{"formula": "rhombohedral LiO3Os", "sg": "R-3c, No. 167", "xc": "r2SCAN", "slope of Eg versus pressure [meV/GPa]": -5.1, "theoretical band-gap deformation potential dE_g/d ln V [eV]": 0.96, "theoretical rate of change of the minimum vertical gap with the natural logarithm of volume [eV]": 0.49, "logarithmic volume derivative of the magnetic moment": 0.60, "bulk modulus [GPa]": 187}
{"formula": "orthorhombic Rh3SiZn2", "sg": "Cmmm, No. 65", "xc": "r2SCAN", "electric field gradient Vzz at Si [×10²¹ V/m²]": -0.42, "electric field gradient asymmetry η at the silicon nucleus": 0.62}
{"formula": "tetragonal IrNiPtRh", "sg": "P4mm, No. 99", "xc": "r2SCAN", "logarithmic volume derivative of the magnetic moment": 7.79, "bulk modulus [GPa]": 266}
{"formula": "orthorhombic La4Pd3Si", "sg": "Pmm2, No. 25", "xc": "r2SCAN", "C44 [GPa]": 23.0, "C55 [GPa]": 12.9, "C66 [GPa]": 26.1}
{"formula": "orthorhombic MnS4SnZn", "sg": "Imma, No. 74", "xc": "r2SCAN", "N(EF) with SOC [per eV per atom]": 0.06}
{"formula": "tetragonal AsBaCo2Ge", "sg": "I4mm, No. 107", "xc": "r2SCAN", "remark": "With all its spins parallel, the crystal lies 30 meV per spin above this order in r2SCAN, which is far less than in the model. So its spins don't follow the model, and none of these values can be relied on", "mean local plus induced spin moment per Co atom [Bohr magnetons]": 0.83}
{"formula": "DyYO2(CN2)", "sg": "P3m1", "xc": "r²SCAN shifted to the HSE06 gap", "n⊥c (λ = 589 nm)": 1.86, "index of refraction along c at a wavelength of 589 nm": 2.21}
{"formula": "orthorhombic Ag2AsBiNa4", "sg": "Amm2, No. 38", "xc": "r²SCAN shifted to the HSE06 gap", "index of refraction for a-polarized light (589 nm)": 3.53, "refractive index nb at 589 nm": 3.56, "index of refraction along c at a wavelength of 589 nm": 5.21}